Simulation summary

monoclinic HfO2, S_{O}-In_{Hf} associate, charge -1, on the O site with 3 Hf at 2.04 to 2.14 Å by r2SCAN => net Bader charge of one oxygen atom located 2.3 Å from the centre of the defect -1.29 e, net Bader charge of one oxygen atom located 2.4 Å from the center of the defect, for the lower-valued of 2 kinds of site there -1.35 e, Bader charge of one O atom 2.4 Å from the defect center (higher value of the 2 types at that distance) -1.28 e, net Bader charge of one oxygen atom located 2.5 Å from the centre of the defect -1.33 e, net Bader charge of one oxygen atom located 2.9 Å from the centre of the defect -1.33 e, net Bader charge of one hafnium atom located 3.0 Å from the centre of the defect 2.58 e